Formula & Space group & System & Method & Result \\
\hline
MnCr3Ga4 & P4/mmm, tetragonal & - & PET-OMat-S (machine-learned potential) & formation energy from the elements 0.06 eV per atom \\
In8AlGaAs10 & Cm, monoclinic & uniaxial strain ∥ [010]: +2%, transverse dimensions constant & DFT-PBEsol & elastic strain energy 3.319 meV atom⁻¹; uniaxial normal stress (compression negative) 1.976 GPa \\